We ran PBEsol ΔSCF on r2SCAN+rVV10 geometries on a surface Si atom (bonded to 3 Si, and to C of the adsorbate; 2.0 Å below the adsorbate-free surface's top heavy atom) beside reacted AlMe2(OiPr) (split into C4H10AlClO (with Cl from the slab, with no bond to the surface) and CH3 (on Si)) on Cl-terminated Si(111) (one Cl per top-layer Si atom) (areal coverage of 0.87 per square nanometer) (remark: its lab check passed, but had no case like this; other products may be lower) and found that its core-level Si 2p3/2 binding energy (from the vacuum level of the adsorbate-free surface, calibrated to one measured line) is 105.14 eV and its core-level Si 2p3/2 binding-energy shift (relative to the substrate's own line) is 0.01 eV.
When gaseous GeFI2 (name: fluorodiiodogermyl radical) is calculated with binary-encounter-Bethe (BEB) theory on G0W0 levels//ωB97X-D3(BJ) (remark: not checked against measurements), the electron-impact ionization rate coefficient (Maxwellian electrons, kT = 2 eV) is 6.7e-16 m³/s, the electron-impact ionization rate coefficient (Maxwellian electrons, kT = 3 eV) is 5e-15 m³/s, the electron-impact ionization rate coefficient (Maxwellian electrons, kT = 5 eV) is 2.8e-14 m³/s and the electron-impact ionization rate coefficient (Maxwellian electrons, kT = 10 eV) is 1.3e-13 m³/s.
We ran rev-vdW-DF2 on W₁ on 1.5% biaxially strained (tensile) monolayer WSe$_{2}$ (remark: the same calculation in r2SCAN+rVV10 missed its lab check on metal adatoms; a closer site of lower spin may have been missed; the adatom is metastable, as it's lower once it enters or rearranges the surface) and found that its adsorption energy from the free atom (negative if bound) is -1.414 eV.
We ran rev-vdW-DF2 on Al(CH$_{2}$CHCH$_{2}$)Cl$_{2}$(ads) → Al(CH$_{2}$CHCH$_{2}$)Cl(ads) + Cl(ads) on Al-terminated Ni$_{2}$Al$_{3}$(10-11) and found that its Al-Cl distance in the transition state (breaking bond) is 2.92 Å, its magnitude of the transition state's imaginary frequency (rigid slab) is 71 cm-1, its net Bader charge on the adsorbate in the transition state is -2.62 e and its zero-point correction to the forward barrier is -0.01 eV.